crystal & symmetry & case & theory & theoretical band gap [eV] & measured \\
\hline
BiIn$_{2}$SbSn$_{2}$ & P$\bar{4}$m2 & - & SOGGA & 0.00 & - \\
Rb2PdAsP & P21/m & +2.4% biaxial strain in the (001) plane & hybrid DFT (HSE06) & 1.70 & - \\
PtY$_{3}$Zn$_{2}$ & P$\bar{3}$m1 & - & WC & 0.00 & - \\
Al$_{5}$As$_{4}$In$_{2}$P$_{3}$ & R3m & - & r2SCAN+D4 & 1.62 & - \\
AgBCo & P4/nmm & - & hybrid DFT (HSE06) & 0.00 & - \\
A15 AuV$_{3}$ & Pm$\bar{3}$n & cell parameters taken from V$_{3}$Ga & hybrid DFT (HSE06) & 0.00 & unstrained AuV3 (A15, Pm-3n): band gap = 0 eV (a metal, no gap) \\
CN$_{5}$Ti$_{6}$ & P$\bar{3}$m1 & - & mBEEF & 0.00 & - \\
AsTe & I4/mmm & - & DFT (r2SCAN) & 0.00 & - \\
AlPSi & P3m1 & -4.5% axial strain along [0001] at fixed cross-section & GW (G0W0@r2SCAN) & 1.48 & - \\
HgMg$_{2}$O$_{5}$Zn$_{2}$ & R3m & - & hybrid DFT (HSE06) & 1.25 & - \\
Ni2Cu2Sn & I4mm & - & hybrid DFT (HSE06) & 0.00 & - \\
GaN4 & P-1 & - & hybrid DFT (HSE06) & 0.00 & - \\